First-principles data

According to MACE-MPA-0 (machine-learned potential), Cr2Mn3Al in P4/mmm, #123 (biaxially strained by -0.75% in the (100) plane) has an energy relative to the unstrained structure of 1.348 meV/atom and an avg. in-plane stress (+ = tension) of -2.464 GPa.
According to rMGGAC, InGa3PAs3 in P3m1 has a computed min. direct gap of 1.399 eV.
According to hybrid DFT (HSE06), Mg2HfZrIr2Ga2 in P-4m2, #115 (remark: doubtful: it includes the strain energy of another functional's geometry) has a formation energy of -0.59 eV per atom.
At the DFT (PBEsol) level, CoCuSn in I4mm, #107 (8 GPa) shows a density of states N(E) averaged over approximately EF ± 0.2 eV of 0.578 states/eV per atom, a Fermi-surface average of vF of 4.093 10⁵ m/s, a near-EF spin polarization of -17.96 % and a largest local magnetic moment (spin contribution) of 0.676 μ_B.
According to DFT (r2SCAN), TiWCo3 in Cc, #9 has a computed VBM–CBM gap of 0.00 eV.
At the RPA@r2SCAN level, silica in C2/m, #12 shows a formation energy of -2.89 eV per atom. In experiments on SiO2 (α-quartz, P3121), the formation enthalpy is -910.4 kJ/mol (single crystal, 298 K).
According to HISS, C2F3N in Cmc21, #36 (3 GPa) has a computed VBM–CBM gap of 9.59 eV.
At the DFT (PBEsol) level, ScPd2Cd in Fm-3m shows a formation energy of -0.72 eV per atom.
According to MACE-MPA-0 (machine-learned potential), LiAg4Zn4 in I4/mmm, #139 has a frequency of the lowest Γ-point optical mode (negative values denote imaginary frequencies) of 73.27 cm⁻¹.
At the vdW-DF3-opt1 level, Ta3Co4Ge4 in Immm, #71 shows a density of states N(E) averaged over approximately EF ± 0.4 eV of 0.598 states/eV per atom.
At the rev-vdW-DF2 level, SnTiS3Te in P3m1, #156 shows a formation energy of -0.78 eV per atom.
At the DFT (r2SCAN) level, β-Nb2C in P-31m (at 6 GPa) shows a density of states N(E) averaged over approximately EF ± 0.2 eV of 0.394 states/eV per atom.
At the PET-MAD-S 1.6 (machine-learned potential) level, Sn3Ge12Si in R3m shows a formation energy of 0.05 eV per atom.
At the PET-OMAD-S (machine-learned potential) level, Sn4Zn3PbSe2Te6 in Pm (remark: without LO-TO splitting) shows a top zone-centre optical mode of 219 cm⁻¹.
According to PET-OMAD-S (machine-learned potential), Sn2Ge5S7 in R-3m, #166 has a formation energy of -0.32 eV per atom.
According to DFT (PBEsol), HfTiGe2O8 in Imm2, #44 has a volume of 10.5 Å^3/atom.